Calculated properties

[WC] PtZr4Si (space group P4/mcc): density of electronic states g(E) within roughly 0.4 eV on either side of the Fermi level = 1.026 states/eV per atom
[r2SCAN] Al2Au2U (space group Cmme) (remark: not the ground state): density of electronic states g(E) within roughly 0.2 eV on either side of the Fermi level = 0.734 states/eV per atom, spin polarization near the Fermi level = 32.75 %, largest local magnetic moment (spin contribution) = 2.691 μB
[SG4] In7CuLa2 (space group P4mm): density of electronic states g(E) within roughly 0.4 eV on either side of the Fermi level = 0.426 states/eV per atom
[AM05] Pd3Pt12Ru (space group P4/mmm), Co atom occupying a Pt lattice site (Co_Pt) (site 3 of 5), substituted fraction x = 1/24: density of electronic states g(E) within roughly 0.4 eV on either side of the Fermi level = 1.465 states/eV per atom, spin polarization near the Fermi level = -5.12 %, largest local magnetic moment (spin contribution) = 2.068 μB
[r2SCAN] SrCo4Ge6 (space group I-42m): ΔEf = -0.19 eV per atom
[PBEsol] wurtzstannite ZnCu2GeS4, Ir atom occupying a Ge lattice site (Ir_Ge), substituted fraction x = 1/4 (remark: doubtful: the moment doesn't fit the electron count, so bands are partly filled on this k-mesh): calculated energy gap between occupied and unoccupied states = 0.000 eV
[r2SCAN] Al2Ca4N, slab model of the (110) surface, approximately 8 Å thick, indexed in the ordered unit cell, with Mg on the outermost Ca sites: density of electronic states g(E) within roughly 0.2 eV on either side of the Fermi level = 0.478 states/eV per atom
[HISS] ordered Ga1.25Al0.75NP (space group R3m), C atom occupying a N lattice site (C_N) (site 2 of 4), substituted fraction x = 1/12 (remark: doubtful): net spin magnetization integrated over the cell = 0.000 μB, largest local magnetic moment (spin contribution) = 0.106 μB